Q: What does r2SCAN meta-GGA give for MgPd6Pt (Fm-3m)?
A: The ε1 at 633 nm is -15 and the absorptive part ε2 of the complex permittivity for 633 nm light is 13.

Task: estimate the r2SCAN meta-GGA result for YRhPdSi2 (No. 119).
Answer: ε1 at 633 nm -6.4 and absorptive part ε2 of the complex permittivity for 633 nm light 14

Task: estimate the r2SCAN meta-GGA result for HoV6Sn6 (P6/mmm).
Answer: ε1 at 633 nm 2.7 and absorptive part ε2 of the complex permittivity for 633 nm light 16

Task: estimate the r2SCAN meta-GGA result for Y6Ge2PSe3 (No. 12).
Answer: ε1 at 633 nm 5.6 and absorptive part ε2 of the complex permittivity for 633 nm light 9.1

Q: What does r2SCAN meta-GGA give for Ni9RuGa2 (No. 123)?
A: The ε1 at 633 nm is -15 and the absorptive part ε2 of the complex permittivity for 633 nm light is 28.

Task: estimate the r2SCAN meta-GGA result for ZrNiCuGa (F-43m).
Answer: ε1 at 633 nm 2.5 and absorptive part ε2 of the complex permittivity for 633 nm light 16

Q: What does r2SCAN meta-GGA give for CuAu2Zn8 (No. 12)?
A: The ε1 at 633 nm is -17 and the absorptive part ε2 of the complex permittivity for 633 nm light is 13.

Q: What does r2SCAN meta-GGA give for Hf5Co2Ir (No. 140)?
A: The ε1 at 633 nm is 1.8 and the absorptive part ε2 of the complex permittivity for 633 nm light is 23.